First-principles data

- Hf3Ir7Si4 (space group C2/m): DFT-r2SCAN ratio of absorption cross-section to particle volume for a small sphere suspended in water at wavelengths of 400 to 700 nm 11 μm²/μm³, ratio of absorption cross-section to particle volume for a small sphere suspended in water at wavelengths of 700 to 1350 nm 4.3 μm²/μm³
- Ag6SiO4(SeO4) (space group I41/amd): DFT-r2SCAN real dielectric function ε_1(633 nm) 6.0, absorptive part ε_2 of the complex permittivity for 633 nm light 0.74
- SrTiGe3 (space group P63/mmc): DFT-r2SCAN Ge–Ge nearest-neighbor distance 2.57 Å, minimum Ti–Ge interatomic distance 2.65 Å, minimum Sr–Ge interatomic distance 3.18 Å
- SrGdCuTeSe2 (space group Cmcm): r2SCAN+rVV10 net magnetic moment μ 0.00 μB/atom
- Cs3Rb(SeO3)2 (space group P-3m1): r2SCAN+rVV10 effective mass of holes in the a–b plane 10 m_e, hole effective mass along [001] 2.3 m_e
- BaCe2NiS5 (space group I4/mcm): DFT-r2SCAN theoretical smallest direct gap 0.17 eV
- C20H22Br2N2O2 (space group P-1): r2SCAN+rVV10 main component V_zz of the EFG tensor at O -14.1 ×10²¹ V/m², η_Q(O) 0.81, abs(C_Q) for O 8.75 MHz, highest zero-field quadrupole resonance frequency of the O nuclei 2.39 MHz, main component V_zz of the EFG tensor at N -2.42 ×10²¹ V/m², η_Q(N) 0.18
- Mn2NiPd8 (space group C2/m): DFT-r2SCAN V/N 14.6 Å^3/atom